Computed values

Al₂B₂P₃N (space group Pm) was studied in PBE+D3(BJ) (remark: doubtful: it includes the strain energy of another functional's geometry), where its mixing enthalpy with respect to Pmc21 AlBN₂ and Pmc21 AlBP₂ equals 139.3 meV/atom.